crystal  symmetry  system  theory  calculated E$_g$ [eV]
Ag1 O1 Sb1 Te1  P3m1  at 6 GPa  r²SCAN+rVV10  0.0